DFT results

Calculations on Ca$_2$SiN$_2$ in P4$_2$/mbc with r²SCAN yield a B$_0$ of 92 GPa.
With r²SCAN, without spin-orbit coupling, over all directions, we obtain for Sr$_4$CN$_4$ in Pnma an electron effective mass of 0.48 m0.
Calculations on a (3 2 1)-oriented surface of cubic dinitrogen tetroxide in Im-3 with r²SCAN+rVV10 yield a surface energy of 0.16 J m-2.
With r²SCAN, we obtain for HfTi3As2 in I4mm (remark: −1.38 eV on another face) an energy of hydrogen adsorption with the regularized-restored SCAN (r²SCAN) functional of -0.85 eV.
With r²SCAN, we obtain for ReTaC in P4/nmm a density ρ of 16.98 g/cm³, an energy above the convex hull of competing phases of 2 meV atom⁻¹, a cohesive energy per atom of 8.13 eV/atom and a total density of states (TDOS) at E$_F$ of 0.32 per eV per atom.
Calculations on Pd3CuAl in Cmcm with r²SCAN yield a net magnetic moment μ of 0.00 μ_B/atom.
With HSE06, we obtain for AlCu$_2$BS$_4$ in I-4 a net magnetic moment μ of 0.00 μ_B/atom.
Calculations on the (0001) surface of GdNi4B in P6/mmm with r²SCAN yield an energy of oxygen adsorption with the regularized-restored SCAN (r²SCAN) functional of -1.41 eV, an energy of carbon adsorption with the regularized-restored SCAN (r²SCAN) functional of 1.59 eV and a r2SCAN adsorption energy of C relative to that of O of 3.006 eV.
With RPBE, we obtain for a (0 0 1)-oriented surface of Mo$_5$GeB$_2$ in I4/mcm a N adsorption energy (RPBE) of -1.58 eV.
With r²SCAN, we obtain for SnZnCu$_2$Te$_3$Se in P1 a heat of formation of -0.32 eV/atom.
Calculations on a neutral O vacancy in CrIrO4 in I41md (O-rich) with r²SCAN yield a formation energy E$_f$ of 3.62 eV.
Calculations on a (0 1 0)-oriented surface of C$_4$P$_2$F$_{12}$ in P2$_1$/c with r²SCAN+rVV10 yield a surface energy of 0.11 J m-2.
With r²SCAN+rVV10, we obtain for Dy$_3$Nd in P6$_3$/mmc a shear modulus G of 25 GPa and a Young's modulus of 63 GPa.
Calculations on a (21-31)-oriented surface of Ti$_2$Zr in P6/mmm with r²SCAN yield a surface energy of 2.01 J m-2.
Calculations on HfMnSr$_2$O$_6$ in I4/m with HSE06 yield a calculated bandgap of 3.50 eV.
With r²SCAN+rVV10, we obtain for a (1 0 3)-oriented surface of Cu$_2$SrAs$_2$ in I4/mmm a surface energy of 0.58 J m-2.
Calculations on Pt$_3$Zr$_7$ in P6$_3$mc with r²SCAN yield a heat of formation of -0.74 eV/atom.
Calculations on the (110) surface of Sr2RuNbO6 in I4/m with r²SCAN yield an energy of fluorine adsorption with the regularized-restored SCAN (r²SCAN) functional of -1.62 eV.
With r²SCAN+U+rVV10, we obtain for a (1 1 2)-oriented surface of Cu$_3$SiO$_4$ in I-42m (remark: may be polar) a surface energy of 0.98 J m-2.
With r²SCAN+rVV10, we obtain for ZrSnB$_2$O$_6$ in R-3 a shear modulus G of 47 GPa and a Young's modulus of 124 GPa.
Calculations on Ir$_3$ThSi$_2$ in P6/mmm with r²SCAN+rVV10 yield a density ρ of 14.51 g/cm³, an energy above the convex hull of competing phases of 53 meV atom⁻¹, a cohesive energy per atom of 7.45 eV/atom and a total density of states (TDOS) at E$_F$ of 0.31 per eV per atom.
Calculations on Tb2FeCo2 in Immm with r²SCAN yield a shear modulus G of 24 GPa and a Young's modulus of 66 GPa.
With r²SCAN+rVV10, we obtain for Ga$_2$Mg$_2$O$_5$ in Ima2 a cell volume per atom of 10.2 Å³/atom.
Calculations on Rh$_2$NiHf in P4/mmm with r²SCAN yield a max. atomic moment of 0.63 μB, a μ$_{0M}$ of 0.20 T, an absolute spin polarisation at the Fermi level of 1 % and an energetic preference for ferromagnetism over the lowest-lying alternative ordering of 14 meV per magnetic atom.